r2SCAN run on orthorhombic Mn6GeSi in Amm2, no. 38 finished: nearest-neighbour spacing d(Mn–Mn) = 2.61 Å, NN Mn–Si separation = 2.61 Å, NN Mn–Ge separation = 2.63 Å
r²SCAN+U run on monoclinic nickel(III) phosphate (NiPO4) in P2_1/c, no. 14 finished: NN P–O separation = 1.54 Å, NN Ni–O separation = 1.83 Å